Simulation summary

[TASK] near-interface N_O in the SiO₂/Si₃N₄ system, 5.2 Å from interface 2 in a-SiO₂, coordinated by 2 Si (remark: one site in one model; shallow levels aren't counted): stable charge state at the VBM of amorphous Si₃N₄ = 0.00 e, stable charge state at the CBM of amorphous Si₃N₄ = -1 e
[r2SCAN+rVV10] clean Mo(110), band of the Si-F stretch of F bonded to Si (one mode per cell) at the reacting site before the step F* + SiF3* → SiF4 (earlier: SiF4 dissociates at its bond to F), 1.1 nm² supercell (remark: such values missed their lab check in r2SCAN+rVV10): harmonic vibrational wavenumber ν̃ = 904 cm^-1